DFT results

hexagonal PbMgSSe in P63mc, at p = 1 GPa by r2SCAN+rVV10 → lowest optical phonon at the zone centre (negative if imaginary) 17.79 cm⁻¹